Calculated properties

HfO2 (space group Pca21), (100) surface, 5.2 Å film by rSCAN (remark: doubtful: it includes the strain energy of another functional's geometry) → γ_surf 1.48 J/m²
CaInAlO4 (space group R3m) by DFT (PBE) (remark: doubtful) → orientationally averaged effective hole mass (harmonic average) 8.177 m_0
Fe6Sn2GeSi3 (space group P-6m2) by DFT-LDA → magnetic moment 0.53 μB/atom
Zn5SeTe4 (space group R3m) by DFT (PBEsol) → B_0 53 GPa
MgSc2Ga2 (space group P4/mbm), (100) facet, film thickness 7.2 Å by DFT (r2SCAN) (remark: doubtful: it includes the strain energy of another functional's geometry) → γ_surf 1.56 J/m²
ordered Hf0.5Ti0.5N (space group P4/mmm), (110) facet, film thickness 8.8 Å by DFT (PBEsol) → mean NN distance 2.108 Å, slab thickness between the outermost nuclei 6.718 Å, closest atom–atom distance 2.007 Å
ordered SnS0.25Se1.75 (space group P3m1), Cl_Se center (site 5 of 7), substitution level 1/21 by DFT-LDA (remark: doubtful) → net spin magnetisation per cell 0.000 μB, largest single-site spin moment (m_max) 0.000 μB
ordered Al0.2In0.8As0.6Sb0.4 (space group Cm) by DFT (PBEsol) → V/N 29.4 Å^3/atom
alpha-calcium pentafluoroaluminate, O_i^0 center, 28 atoms per supercell, pure elements as reference by optB88-vdW (remark: doubtful: it includes the strain energy of another functional's geometry) → formation enthalpy 2.28 eV
ordered Zr0.75Ti0.25Si (space group Pm), Al_Si center (site 2 of 4), substitution level 1/16 by DFT (r2SCAN) → substitution energy 0.71 eV
ordered Sn0.2Si0.8C (space group P3m1), Ge_Si center (site 3 of 4), substitution level 1/12 by optB88-vdW (remark: doubtful: it includes the strain energy of another functional's geometry) → substitution energy 1.29 eV
ordered PtGe0.5Si0.5, slab model of the (100) surface, t_film ≈ 7 Å, surface ∥ parent {110}_tet, Zr replacing the outermost Ge by PBEsol+SOC → vacuum work function 3.14 eV
corundum-type indium(III) oxide (space group R-3c), Va_O^0 center, 30-atom supercell, O-rich conditions by DFT (PBEsol) (remark: doubtful: it includes the strain energy of another functional's geometry) → formation enthalpy 3.88 eV
HfZr3Se8 (space group P-3m1), sheet, 1 layer by rev-vdW-DF2 → CBM depth below vacuum 5.34 eV
TiSnS4 (space group Imma), (110) facet, film thickness 12.5 Å by DFT (PBE) → computed E_g^dir 0.540 eV
diamond-cubic Ge (space group Fd-3m), neutral Ge vacancy, 32-atom cell, from the pure elements by PET-MAD-S 1.6 (machine-learned potential) → formation enthalpy 2.52 eV [experiment: Ge (Fd-3m): vacancy formation energy 192.9 kJ/mol]